DFT results

Calculations on the MoO₂(NO₃)₂ (001) surface in P2₁/c (terminated by O over N, from the bulk band edges) with r2SCAN+rVV10 yield an ionisation energy of 8.63 eV.

With RPA+ on r2SCAN's orbitals, we obtain for Ar migration by the interstitial mechanism in BN (zinc-blende, charge 0) (remark: this method missed its lab check) a migration energy for three-dimensional diffusion of 1.23 eV.

Calculations on the (001) surface of Sc2V3Si4 in P41212 (ending in Sc over 2 Si) with r2SCAN meta-GGA yield a work function Φ of 3.90 eV.

Calculations on Ca₂NiPtO₆ in C2/m with r2SCAN+U yield a spin polarisation P(EF) of 96 %.

Calculations on the C_Sb defect in K₃Au₃Sb₂ in R3̄m (in the growth that favours it most) with r2SCAN+rVV10 with HSE06 band edges yield a formation energy at the VBM for charge state +3 of 3.46 eV, a formation energy at the VBM for charge state +2 of 2.92 eV, a formation energy at the VBM for charge state +1 of 2.62 eV and a formation energy at the VBM for charge state -1 of 4.48 eV.

With r2SCAN+rVV10, we obtain for the defect chalcopyrite CdGa₂Se₄ (100) surface (terminated by Se over Se and CdGa₂) a surface energy σ of 0.64 J m⁻².

Calculations on the In_Ag defect in AgIn₅Se₈ in P4̄2m with r2SCAN+rVV10 with HSE06 band edges (remark: further charges may be stable) yield an ε(2+/+) − Ev of 1.12 eV, an Ec − ε(2+/+) of 0.06 eV, an ε(+/0) − Ev of 1.17 eV and an Ec − ε(+/0) of 0.02 eV.

Calculations on the Ba₂NF (101̄4) surface in R3̄m (terminated by Ba over NF, from the bulk band edges) with r2SCAN meta-GGA yield an ionisation energy of 2.08 eV.

Calculations on the Oᵢ defect in Y₂WO₆ in P2₁2₁2₁ with r2SCAN with HSE06 band edges yield a zero-phonon line (ZPL) for electron capture at q = -1 of 2.52 eV, a Franck–Condon relaxation energy on electron trapping by the -1 charge state of 1.75 eV, an average phonon energy for electron capture in charge state -1 of 63 meV, a lower-bound estimate of the Huang–Rhys parameter S for electron trapping in charge state -1 of 27.6 and a classical energy barrier to non-radiative electron capture by the defect in charge state -1 of 0.08 eV.

With HSE06 hybrid DFT, we obtain for the (100) surface of Ba2NdRuO6 in C2/m (ending in 2 O over NdRu, from the bulk band edges) (remark: 4f levels left out) an electron affinity of 3.15 eV.

With r2SCAN meta-GGA, we obtain for the Y₅MgZn₄ (001) surface in P4/mmm (terminated by Y over Zn) a work function Φ of 3.11 eV.

Calculations on the B_Si defect in coesite (SiO₂) (site 8f at 0.22 0.41 0.46) with HSE06 hybrid DFT (remark: further charges may be stable) yield an ε(0/-) − Ev of 1.62 eV and an Ec − ε(0/-) of 6.08 eV.

With r2SCAN meta-GGA, we obtain for a neutral O vacancy in Ba3SrBiO6 in R-3 (site 18f at 0.02 0.19 0.38, O-rich) an E_f of 2.71 eV.

With r2SCAN meta-GGA, we obtain for the Sr₂PtHfO₆ (001) surface in P2₁/c (terminated by Sr₂O₂ over 2 O, from the bulk band edges) an ionisation energy of 3.28 eV.

With r2SCAN with HSE06 band edges, we obtain for the N_S defect in LaCuTeS in P2₁/c (in the growth that favours it most) a formation energy at the VBM for charge state 0 of 2.73 eV and a formation energy at the VBM for charge state -1 of 2.74 eV.

With r2SCAN with HSE06 band edges, we obtain for the Biᵢ defect in roterbärite (BiCuPdSe₃) (in the growth that favours it most) a formation energy at the VBM for charge state +3 of 0.33 eV.

With r2SCAN with HSE06 band edges, we obtain for the N_Te defect in Y₂O₂Te in I4/mmm (in the growth that favours it most) a formation energy at the VBM for charge state +1 of 1.32 eV, a formation energy at the VBM for charge state 0 of 2.66 eV and a formation energy at the VBM for charge state -1 of 4.25 eV.

Calculations on the Sr_Cs defect in anti-CdCl2-type Cs₂O in R3̄m (in the growth that favours it most) with r2SCAN+rVV10 with HSE06 band edges yield a formation energy with the Fermi level at midgap of 0.31 eV.

Calculations on the (31-1) surface of BaSrCa2Se4 in P2/m (ending in BaSrCa2Se4 over BaSrCa2Se4, from the bulk band edges) with r2SCAN+rVV10 yield an ionisation energy of 4.81 eV.

Calculations on the O_Se defect in Ga₂TeSe₄ in I4/m with r2SCAN+rVV10 with HSE06 band edges (remark: further charges may be stable) yield a no. of unpaired e⁻ (charge +1) of 1, a no. of unpaired e⁻ (charge 0) of 0.00 and a no. of unpaired e⁻ (charge -2) of 0.00.

Calculations on Ag₃BiCd₂O₆ in C2/m with r2SCAN meta-GGA yield a first-neighbor distance r(Ag–O) of 2.07 Å, a first-neighbor distance r(Bi–O) of 2.12 Å and a first-neighbor distance r(Cd–O) of 2.31 Å.

With RPA+ on HSE06's orbitals, we obtain for migration of the phosphorus interstitial in zinc blende GaAs (1+ charge state) a migration energy for three-dimensional diffusion of 0.68 eV.

With r2SCAN meta-GGA, we obtain for a random solid solution of ZnₓMg₁₋ₓGeO₃ (x = 0.875) in R3̄ a mean nearest-neighbour Zn–O distance of 2.14 Å and a mean nearest-neighbour Mg–O distance of 2.11 Å.

Calculations on GdYCBr2 in P3m1 with r2SCAN+rVV10 yield a local magnetic moment on Gd of 6.95 μ_B and a local magnetic moment on C of -0.10 μ_B.

Calculations on the neutral V_Ba defect in Ba₂LaTi₃O₉ in Cmmm (Ba-rich) with r2SCAN+U yield an unrelaxed defect formation energy of 4.41 eV and a ΔM_net of -2.1 μ_B.

With r2SCAN with HSE06 band edges, we obtain for the N_Se defect in La₄Si₂O₇Se₃ in I4₁/amd (site 4b at 0 0.25 0.38) (remark: further charges may be stable) a luminescence band width at 300 K for capture of an electron by the defect with charge 0 of 0.50 eV.

Calculations on KHICl in Pm with r2SCAN+rVV10 yield a layer thickness d (between outermost atomic centres) of 3.09 Å, a stacking period per layer in the parent crystal of 6.41 Å and a shortest distance between atoms in adjacent layers of 2.28 Å.

With r2SCAN with HSE06 band edges, we obtain for the V_N defect in BaSi₆ON₈ in Imm2 (site 4c at 0.23 0 0.44, in the growth that favours it most) (remark: further charges may be stable) a formation energy at the VBM for charge state +1 of -0.89 eV, a formation energy at the VBM for charge state 0 of 2.82 eV, a formation energy at the VBM for charge state -1 of 6.72 eV, a formation energy at the VBM for charge state -2 of 11.64 eV and a formation energy at the VBM for charge state -3 of 17.02 eV.

With HSE06 hybrid DFT, we obtain for the (011) surface of Ge3F8 in P21/c (ending in Ge over F, from the bulk band edges) an electron affinity of 2.93 eV.

Calculations on the Ge₃(PO₄)F₃ (101̄0) surface in R3 (terminated by Ge (out of Ge₂O) over F (out of GeF), O, a half-occupied layer of F and PO, from the bulk band edges) with HSE06 hybrid DFT yield an electron affinity of 2.37 eV.

With r2SCAN meta-GGA, we obtain for the (001) facet of Ba(AsF₆)(BF₄) in Pnma (terminated by a half-occupied layer of F over 2 F, As, a half-occupied layer of F and 2 F) an offset of occupied surface levels above the VB edge of 0.60 eV and a mean of the two principal surface stresses (tension positive) of 0.3 N/m.

With HSE06 hybrid DFT, we obtain for the SiSeS (100) surface in C2/m (terminated by Se over S, from the bulk band edges) an ionisation energy of 6.45 eV.